Calculations on S on Si's site next to interstitial N in diamond cubic Si (Fd-3m) (charge 0, spin 1/2, about Cs symmetry, nucleus: Si with 1 S at 2.34 Å and 3 Si at 2.34 to 2.36 Å, with the most spin, mean of 2 alike) with PBEsol on HSE06 geometries (remark: the cell is far too small for this state) yield a Voronoi spin population of the atom of 0.067 electrons.
With DD-PBE0 on HSE06 geometries, we obtain for Cl on O's site next to Nb on Zr's site in monoclinic ZrO2 (P21/c) (charge +1, spin 1/2, on the O site with 3 Zr at a mean 2.09 Å, about C1 symmetry, nucleus: Nb with 6 O at 2.03 to 2.20 Å and 1 Cl at 2.37 Å, part of the defect and with the most spin) a Voronoi spin population of the atom of 0.730 electrons.
With DD-PBE0 on HSE06 geometries, we obtain for an O monovacancy neighboring a Zr substitutional on La in A-La2O3 (charge -2, spin 3/2, on the O site with 4 La at a mean 2.39 Å, about C3v symmetry, nucleus: La with 7 O at 2.36 to 2.79 Å, 3.7 Å from the atom with the most spin) a Voronoi spin population of the atom of 0.148 electrons.
Calculations on a lattice vacancy neighboring an As substitutional in Ge (at the measured lattice, charge -2, spin 1/2, about Cs symmetry, nucleus: Ge with 4 Ge at 2.46 to 2.51 Å, 4.45 Å from the atom with the most spin, mean of 2 alike) with PBEsol on HSE06 geometries (remark: probably depends on the cell's size; sensitive to the k-mesh) yield a Voronoi spin population of the atom of 0.013 electrons.
With r²SCAN on HSE06 geometries, we obtain for an Au substitutional on Si in 3C-SiC (3C polytype, charge -1, spin 1, about C3v symmetry, nucleus: C with 4 Si at 1.87 to 1.90 Å, 4.78 Å from the atom with the most spin, mean of 6 alike) (remark: the ground state is unsure) a Voronoi spin population of the atom of 0.034 electrons.
Calculations on a Sn substitutional on Hf neighboring a Ba substitutional on Hf in monoclinic HfO2 (charge -1, spin 1/2, about C1 symmetry, nucleus: Sn with 6 O at 1.99 to 2.15 Å, part of the defect, 2.91 Å from the atom with the most spin) with PBEsol on HSE06 geometries yield a Voronoi spin population of the atom of -0.003 electrons.
With r²SCAN on HSE06 geometries, we obtain for O on P's site next to Si on In's site in zinc-blende InP (F-43m) (charge +1, spin 1/2, about Cs symmetry, nucleus: Si with 1 O at 1.62 Å and 3 P at 2.30 to 2.37 Å, part of the defect, 4.22 Å from the atom with the most spin) (remark: this charge is never the stable one) a Voronoi spin population of the atom of 0.013 electrons.
Calculations on Ga on Sn's site next to Zn on Sn's site in rutile SnO2 (P42/mnm) (charge -2, spin 1/2, about Cs symmetry, nucleus: Sn with 6 O at 2.05 to 2.09 Å, 3.63 Å from the atom with the most spin) with DD-PBE0 on HSE06 geometries yield a Voronoi spin population of the atom of 0.000 electrons.
With HSE06, we obtain for a Co substitutional on Ti in rutile (TiO2) (charge +2, spin 3/2, about Cs symmetry, nucleus: Ti with 6 O at 1.82 to 2.17 Å, 2.17 Å from the atom with the most spin) (remark: a lower, rearranged state exists) a Voronoi spin population of the atom of -0.030 electrons, a s-orbital spin population in the atom's PAW sphere of -0.002 electrons, a N_p↑ − N_p↓ in the atom's PAW sphere of -0.005 electrons and an atomic d spin population ρ_d (PAW sphere) of -0.026 electrons.
With DD-PBE0 on HSE06 geometries, we obtain for a Mn substitutional on Mg in MgO (charge +2, spin 3/2, about Oh symmetry, nucleus: Mn with 6 O at 1.93 Å, part of the defect and with the most spin) a Voronoi spin population of the atom of 3.068 electrons.
Calculations on Cd on Ga's site next to F on N's site in wurtzite GaN (P63mc) (charge 0, spin 1/2, about C1 symmetry, nucleus: F with 2 Ga at 1.96 Å and 1 Cd at 2.36 Å, part of the defect, 2.48 Å from the atom with the most spin) with HSE06 (remark: this charge is never the stable one) yield a Voronoi spin population of the atom of 0.125 electrons, a s-orbital spin population in the atom's PAW sphere of 0.015 electrons and a N_p↑ − N_p↓ in the atom's PAW sphere of 0.031 electrons.
With HSE06, we obtain for C on Al's site next to Ca on Al's site in α-Al2O3 (R-3c) (charge -3, spin 1/2, about C1 symmetry, nucleus: Al with 3 O at 1.77 to 1.86 Å and 1 C at 2.04 Å, 2.04 Å from the atom with the most spin) a Voronoi spin population of the atom of 0.013 electrons, a s-orbital spin population in the atom's PAW sphere of 0.003 electrons, a N_p↑ − N_p↓ in the atom's PAW sphere of 0.004 electrons and an atomic d spin population ρ_d (PAW sphere) of 0.003 electrons.
Calculations on Re on Si's site in β-Si3N4 (P63/m) (charge +2, spin 1/2, about Cs symmetry, nucleus: Si with 4 N at 1.71 to 1.77 Å, 3.05 Å from the atom with the most spin) with r²SCAN on HSE06 geometries yield a Voronoi spin population of the atom of 0.013 electrons.
With r²SCAN on HSE06 geometries, we obtain for an As substitutional on Ga in GaP (charge -1, spin 1/2, about C3v symmetry, nucleus: P with 3 Ga at 2.32 Å, 3.17 Å from the atom with the most spin) a Voronoi spin population of the atom of 0.036 electrons.
With DD-PBE0 on HSE06 geometries, we obtain for La on Hf's site next to W on Hf's site in HfZrO4 (Pc) (polar orthorhombic phase, Hf and Zr in alternate (001) planes, charge -1, spin 1, about C1 symmetry, nucleus: Hf with 7 O at 2.04 to 2.24 Å, 3.48 Å from the atom with the most spin) a Voronoi spin population of the atom of 0.004 electrons.
Calculations on a Mg substitutional on Si neighboring a Hf substitutional on Si in low quartz (SiO2) (charge -1, spin 1/2, about C1 symmetry, nucleus: Si with 4 O at 1.58 to 1.62 Å, 4.99 Å from the atom with the most spin) with HSE06 (remark: HSE06, which gave the structure, may spread the hole too far) yield a Voronoi spin population of the atom of 0.000 electrons.
Calculations on an As monovacancy neighboring a Be substitutional on Ga in GaAs (charge -1, spin 1/2, about Cs symmetry, nucleus: Ga with 3 As at 2.49 Å, with the most spin) with DD-PBE0 on HSE06 geometries (remark: this charge is never the stable one) yield a Voronoi spin population of the atom of 0.369 electrons.
Calculations on a B substitutional on Si neighboring an Al substitutional on Si in zircon-type HfSiO4 (charge -1, spin 1/2, about Cs symmetry, nucleus: O with 1 Al at 1.73 Å and 2 Hf at 2.04 to 2.15 Å, 2.77 Å from the atom with the most spin, mean of 2 alike) with r²SCAN on HSE06 geometries yield a Voronoi spin population of the atom of 0.028 electrons.
Calculations on vanadium (V, which isn't a vacancy) on Si's site in Si2N2O (Cmc21) (charge 0, spin 1/2, about C1 symmetry, nucleus: Si with 1 O at 1.62 Å and 3 N at 1.72 Å, 3.03 Å from the atom with the most spin, mean of 2 alike) with DD-PBE0 on HSE06 geometries yield a Voronoi spin population of the atom of 0.006 electrons.
Calculations on N on C's site next to S on C's site in C (Fd-3m) (charge 0, spin 1/2, about Cs symmetry, nucleus: C with 4 C at 1.54 to 1.56 Å, 2.47 Å from the atom with the most spin, mean of 2 alike) with r²SCAN on HSE06 geometries (remark: this charge is never the stable one) yield a Voronoi spin population of the atom of 0.022 electrons.